Simulation summary

CaScO(BO₃) (space group Pnma) by r²SCAN → ΔEf -3.36 eV per atom
Ac₃Al₃Si₃O₁₂N₂ (space group C2) by r²SCAN → ΔEf -3.15 eV per atom